Formula & Case & Functional & Remark & EB(Se 3d5/2) (EF = 0, calibrated to one experimental line) [eV] \\
\hline
clean Co(0001) & Se atom (bonded to 3 Co of the surface) of reacted H2Se (split into Se (on Co) and 2 × H (on Co)), coverage 1.19 per nm² & PBEsol ΔSCF on r²SCAN+rVV10 geometries & its lab check passed, but had no case like this; its calibration, in a metal, may not carry over; other products may be lower & 53.42 \\